Calculated properties

[HSE06 on r²SCAN+rVV10 geometries] wurtzite GaN doped with 8.33% B on the cation sites, (0001) film, -1% biaxial strain, Ga44B4N48 SQS cell, homogeneous polarization switching via the h-BN-like structure (remark: not checked against measurements): barrier height for polarization switching = 509.3 meV per formula unit
[HSE06 on r²SCAN+rVV10 geometries] polar orthorhombic (Pca21) HfO2 with Si on 6.25% of the cation sites, Hf30Si2O64 SQS (one configuration), (111) film strained biaxially by +2%, collective polarization reversal, o-t-o path (remark: not checked against measurements; the polar phase is strongly distorted; the path passes a structure below both polar states; the tetragonal structure is distorted): barrier height for polarization switching = 6.7 meV per formula unit
[GGA-PBEsol] Si-substituted polar orthorhombic ZrO2 (6.25% of cation sites) with plane-by-plane dopant filling of adjacent cation planes normal to the Pca2_1 c axis, Zr30Si2O64 cell relaxed to zero stress, P reversal in 32 f.u., lowest-energy path obtained with no constraints imposed (remark: not checked against measurements; the path passes a structure below both polar states): barrier height for polarization switching = 2.6 meV per formula unit
[DFT-LDA] polar orthorhombic (Pca2_1) HfO2, Mo on 12.5% of cation sites, compensating cation vacancies on 6.25% of cation sites, cell relaxed to zero stress, single Hf26Mo4O64 SQS, lowest-energy polarization inversion path found with no imposed uniformity, 32 f.u. (remark: not checked against measurements; the path passes a structure below both polar states; the saddle is unconfirmed): barrier height for polarization switching = 53.8 meV per formula unit
[GGA-PBEsol] Ni-doped polar orthorhombic Hf0.5Zr0.5O2 (Pca2₁) with Ni on 9.38% of cation sites and charge-compensating vacancies on 4.69% of O sites, cell relaxed to zero stress, single Zr15Hf14Ni3O61 SQS, lowest-energy polarization inversion path found with no imposed uniformity, 32 f.u. (remark: not checked against measurements): barrier height for polarization switching = 45.6 meV per formula unit
[r²SCAN+rVV10] polar orthorhombic (Pca21) HfO2 with Sn on 25% of the cation sites, zero external stress, one special quasi-random Hf24Sn8O64 cell, domain-wall-free switching with interchange of the spacer and polar layers (remark: not checked against measurements; the path passes a structure below both polar states): barrier height for polarization switching = 12.0 meV per formula unit
[GGA-PBEsol] wurtzite Al0.67Sc0.33N doped with 25% Ga on the cation sites, no applied stress, one quasirandom Al20Sc16Ga12N48 supercell, single-domain homogeneous reversal by way of the h-BN-type structure (remark: not checked against measurements): barrier height for polarization switching = 106.2 meV per formula unit, energy of the switched state relative to the initial state, with the dopant sites unchanged = 0.4 meV per formula unit
[r²SCAN+rVV10] ZrO2:(Lu,Ta) in the polar Pca2₁ phase, on 12.5% and 12.5% of cation sites respectively, 0 GPa, one Zr24Lu4Ta4O64 quasirandom supercell, spatially uniform +P to −P switching, cross-plane oxygen motion through Pbcm (remark: not checked against measurements): barrier height for polarization switching = 130.5 meV per formula unit, energy of the switched state relative to the initial state, with the dopant sites unchanged = -0.4 meV per formula unit, spontaneous polarization P_s (half the switched charge along c) = 66.7 μC cm⁻²
[r²SCAN+rVV10] wurtzite AlN doped with 4.17% B on the cation sites, (0001) film, 0% biaxial strain, Al46B2N48 SQS cell, homogeneous polarization switching via the h-BN-like structure (remark: not checked against measurements): barrier height for polarization switching = 426.3 meV per formula unit, energy of the switched state relative to the initial state, with the dopant sites unchanged = 0.0 meV per formula unit
[DFT-LDA] polar orthorhombic (Pca21) Hf0.5Zr0.5O2 with Te on 12.5% of the cation sites, 0 GPa, one Hf14Zr14Te4O64 quasirandom supercell, spatially uniform +P to −P switching, cross-plane oxygen motion through Pbcm (remark: not checked against measurements): barrier height for polarization switching = 166.2 meV per formula unit, energy of the switched state relative to the initial state, with the dopant sites unchanged = 0.1 meV per formula unit, spontaneous polarization P_s (half the switched charge along c) = 74.1 μC cm⁻²
[GGA-PBEsol] Yb-doped polar orthorhombic Hf0.5Zr0.5O2 (Pca2₁) with Yb on 6.25% of cation sites and charge-compensating vacancies on 1.56% of O sites, unstressed, one Hf15Zr15Yb2O63 SQS, uniform polarization inversion, polar → tetragonal → reversed polar (remark: not checked against measurements): barrier height for polarization switching = 43.2 meV per formula unit, energy of the switched state relative to the initial state, with the dopant sites unchanged = 11.2 meV per formula unit, spontaneous polarization P_s (half the switched charge along c) = 49.9 μC cm⁻²
[GGA-PBEsol] Al0.67Sc0.33N (wurtzite), O content 12.5% of anion sites, compensating cation vacancies 4.17% of cation sites, no applied stress, one quasirandom Al30Sc16N42O6 supercell, single-domain homogeneous reversal by way of the h-BN-type structure (remark: not checked against measurements): barrier height for polarization switching = 70.1 meV per formula unit, energy of the switched state relative to the initial state, with the dopant sites unchanged = 20.8 meV per formula unit
[GGA-PBEsol] wurtzite AlN with substitutional Mg (8.33% of cations) and substitutional O (8.33% of anions), cell relaxed to zero stress, single Al44Mg4N44O4 SQS, lowest-energy polarization inversion path found with no imposed uniformity, 48 f.u. (remark: not checked against measurements): barrier height for polarization switching = 78.7 meV per formula unit
[HSE06 on r²SCAN+rVV10 geometries] polar orthorhombic (Pca21) ZrO2, (111) film at -3% biaxial strain, uniform polarization reversal through the tetragonal structure (remark: not checked against measurements; the path passes a structure below both polar states; the tetragonal structure is distorted): barrier height for polarization switching = 15.4 meV per formula unit
[r²SCAN] Mn-doped polar orthorhombic Hf0.5Zr0.5O2 (Pca2₁) with Mn on 6.25% of cation sites and charge-compensating vacancies on 3.12% of O sites, 0 GPa, one Hf15Zr15Mn2O62 quasirandom supercell, spatially uniform +P to −P switching, cross-plane oxygen motion through Pbcm (remark: not checked against measurements): barrier height for polarization switching = 148.2 meV per formula unit, energy of the switched state relative to the initial state, with the dopant sites unchanged = 1.6 meV per formula unit, spontaneous polarization P_s (half the switched charge along c) = 65.5 μC cm⁻²
[GGA-PBEsol] polar orthorhombic (Pca21) HfO2 with Ti on 6.25% of the cation sites, (111) film, equibiaxial strain -1%, one SQS realization (Hf30Ti2O64), lowest unconstrained path found for polarization switching in 32 f.u. (remark: not checked against measurements): barrier height for polarization switching = 35.4 meV per formula unit
[HSE06 on r²SCAN+rVV10 geometries] wurtzite GaN alloyed with Mg and Ti at 8.33% and 8.33% of the cation sites, respectively, no applied stress, one quasirandom Ga40Mg4Ti4N48 supercell, single-domain homogeneous reversal by way of the h-BN-type structure (remark: not checked against measurements): barrier height for polarization switching = 356.9 meV per formula unit
[r²SCAN+rVV10] Pca2₁ ZrO2 with 12.5% Y on cation sites and compensating vacancies on 3.12% of O sites, dopants filling adjacent cation planes perpendicular to the b axis in turn, zero stress, Zr28Y4O62 supercell, homogeneous polarization switching via the tetragonal phase (remark: not checked against measurements; the polar phase is strongly distorted; includes an atom's hop to another site): barrier height for polarization switching = 10.7 meV per formula unit, energy of the switched state relative to the initial state, with the dopant sites unchanged = 0.0 meV per formula unit
[DFT-LDA] Ga-doped polar orthorhombic Hf0.5Zr0.5O2 (Pca2₁) with Ga on 6.25% of cation sites and charge-compensating vacancies on 1.56% of O sites, cell relaxed to zero stress, single Hf15Zr15Ga2O63 SQS, lowest-energy polarization inversion path found with no imposed uniformity, 32 f.u. (remark: not checked against measurements): barrier height for polarization switching = 30.9 meV per formula unit
[r²SCAN+rVV10] HfO2:(Al,Ta) in the polar Pca2₁ phase, on 3.12% and 3.12% of cation sites respectively, zero external stress, one special quasi-random Hf30AlTaO64 cell, domain-wall-free switching with interchange of the spacer and polar layers (remark: not checked against measurements): barrier height for polarization switching = 65.8 meV per formula unit, energy of the switched state relative to the initial state, with the dopant sites unchanged = -1.9 meV per formula unit, spontaneous polarization P_s (half the switched charge along c) = 51.8 μC cm⁻²
[GGA-PBEsol] Ga-doped polar orthorhombic Hf0.5Zr0.5O2 (Pca2₁) with Ga on 6.25% of cation sites and charge-compensating vacancies on 1.56% of O sites, film orientation (111), biaxial strain -1%, one Hf15Zr15Ga2O63 SQS, switching path: uniform, via Pbcm, oxygen through the cation planes (remark: not checked against measurements): barrier height for polarization switching = 133.5 meV per formula unit, energy of the switched state relative to the initial state, with the dopant sites unchanged = 4.9 meV per formula unit, spontaneous polarization P_s (half the switched charge along c) = 70.4 μC cm⁻²
[r²SCAN] wurtzite AlN doped with 16.7% Y on the cation sites, (0001) film, -2% biaxial strain, Al40Y8N48 SQS cell, homogeneous polarization switching via the h-BN-like structure (remark: not checked against measurements): barrier height for polarization switching = 532.2 meV per formula unit, energy of the switched state relative to the initial state, with the dopant sites unchanged = 7.2 meV per formula unit
[r²SCAN+rVV10] polar orthorhombic (Pca21) HfO2 with Ca on 3.12% of the cation sites and compensating vacancies on 1.56% of the O sites, (111) film at 0% biaxial strain, one quasi-random Hf31CaO63 cell, uniform polarization reversal with oxygen crossing the cation planes, through Pbcm (remark: not checked against measurements): barrier height for polarization switching = 166.3 meV per formula unit, energy of the switched state relative to the initial state, with the dopant sites unchanged = -0.1 meV per formula unit, spontaneous polarization P_s (half the switched charge along c) = 66.6 μC cm⁻², out-of-plane component of the spontaneous polarization (P_s) = 38.8 μC cm⁻²
[GGA-PBEsol] Y-doped polar orthorhombic Hf0.5Zr0.5O2 (Pca2₁) with Y on 6.25% of cation sites and charge-compensating vacancies on 1.56% of O sites, (001) film with ε_xx = ε_yy = -3% in the film plane, one Hf15Zr15Y2O63 SQS supercell, homogeneous reversal, former spacer layers carrying the polarization afterwards and former polar layers acting as spacers (remark: not checked against measurements): barrier height for polarization switching = 49.6 meV per formula unit, energy of the switched state relative to the initial state, with the dopant sites unchanged = 25.6 meV per formula unit, spontaneous polarization P_s (half the switched charge along c) = 57.2 μC cm⁻²
[HSE06 on r²SCAN+rVV10 geometries] wurtzite Al0.67Sc0.33N doped with 16.7% Ga on the cation sites, (0001) film, equibiaxial strain +2%, one SQS realization (Al24Sc16Ga8N48), lowest unconstrained path found for polarization switching in 48 f.u. (remark: not checked against measurements): barrier height for polarization switching = 59.9 meV per formula unit
[HSE06 on r²SCAN+rVV10 geometries] Ge-doped o-ZrO2 (Pca2₁) at 12.5% of the cation sites, with the dopants layered in successive adjacent cation planes perpendicular to a, zero stress, Zr28Ge4O64 supercell, homogeneous polarization switching via the tetragonal phase (remark: not checked against measurements): barrier height for polarization switching = 47.7 meV per formula unit
[HSE06 on r²SCAN+rVV10 geometries] polar orthorhombic (Pca21) ZrO2 with Sc on 3.12% of the cation sites and Nb on 3.12% of the cation sites, stress-free, one quasi-random Zr30ScNbO64 cell, uniform polarization reversal through the tetragonal structure (remark: not checked against measurements): barrier height for polarization switching = 38.8 meV per formula unit
[GGA-PBEsol] polar orthorhombic (Pca21) ZrO2 with Ce on 3.12% of the cation sites, unstressed, one Zr31CeO64 SQS, uniform polarization inversion, polar → tetragonal → reversed polar (remark: not checked against measurements): barrier height for polarization switching = 35.6 meV per formula unit, energy of the switched state relative to the initial state, with the dopant sites unchanged = -0.1 meV per formula unit, spontaneous polarization P_s (half the switched charge along c) = 53.0 μC cm⁻²
[r²SCAN+rVV10] polar orthorhombic (Pca21) Hf0.5Zr0.5O2 with Sb on 18.8% of the cation sites and compensating vacancies on 4.69% of the O sites, stress-free, one quasi-random Hf13Zr13Sb6O61 cell, uniform polarization reversal with oxygen crossing the cation planes, through Pbcm (remark: not checked against measurements): barrier height for polarization switching = 167.2 meV per formula unit, energy of the switched state relative to the initial state, with the dopant sites unchanged = 58.9 meV per formula unit, spontaneous polarization P_s (half the switched charge along c) = 73.6 μC cm⁻²
[r²SCAN] polar orthorhombic (Pca21) HfO2 with Ti on 9.38% of the cation sites, unstressed, one Hf29Ti3O64 SQS, uniform polarization inversion, polar → tetragonal → reversed polar (remark: not checked against measurements; the tetragonal structure is distorted): barrier height for polarization switching = 62.7 meV per formula unit, energy of the switched state relative to the initial state, with the dopant sites unchanged = 3.9 meV per formula unit, spontaneous polarization P_s (half the switched charge along c) = 49.4 μC cm⁻²
[GGA-PBEsol] Al,Ce-codoped polar orthorhombic (Pca2_1) Hf0.5Zr0.5O2 with Al on 6.25% and Ce on 3.12% of the cation sites and compensating vacancies on 1.56% of the O sites, cell relaxed to zero stress, single Zr15Hf14Al2CeO63 SQS, lowest-energy polarization inversion path found with no imposed uniformity, 32 f.u. (remark: not checked against measurements): barrier height for polarization switching = 24.3 meV per formula unit
[GGA-PBEsol] HfO2, polar orthorhombic phase (Pca21), (111) orientation, -3% biaxial strain, uniform P reversal, +P → tetragonal → -P (remark: not checked against measurements; the tetragonal structure is distorted): barrier height for polarization switching = 43.7 meV per formula unit, spontaneous polarization P_s (half the switched charge along c) = 60.0 μC cm⁻²